Simulation summary

We ran G₀W₀@r2SCAN on Hf3GeO8 (I-42m, #121) (gap: G0W0) and found that its theoretical minimum direct G0W0 band gap without excitonic effects is 7.12 eV. When CaInBr3 (Cmcm, #63) (gap: G0W0) is calculated with G₀W₀@r2SCAN, the theoretical minimum direct G0W0 band gap without excitonic effects is 5.23 eV. When wakefieldite (YVO4) (gap: G0W0) is calculated with G₀W₀@r2SCAN, the theoretical minimum direct G0W0 band gap without excitonic effects is 5.20 eV. When Ca2V2O7 (P-1, #2) (gap: G0W0) is calculated with G₀W₀@r2SCAN, the theoretical minimum direct G0W0 band gap without excitonic effects is 5.21 eV.